DFT results

| compound | space group | system | functional | surface energy [J/m2] |
|---|---|---|---|---|
| tetragonal As4PSn5 | I4/mmm, tetragonal | (110) surface plane, t_film = 11.3 Å | r2SCAN | 0.36 |
| orthorhombic CNbV2 | Cmcm, orthorhombic | (010) surface plane, t_film = 4.4 Å | r2SCAN+D3(BJ)-ATM | 3.26 |
| cubic GaSc3 | Pm-3m, cubic | (311) surface plane, t_film = 7.8 Å | r2SCAN+SOC | 1.37 |
| CsNaPo | P4/nmm | (100) surface, 10.7 Å film | PET-MAD-S 1.6 (machine-learned potential) | 0.30 |